We ran r2SCAN meta-GGA on Ca2CuZn2P3 (space group No. 194) and found that its ab-plane hole mass is 0.23 m_e and its hole mass parallel to the c-axis is 2.5 m_e.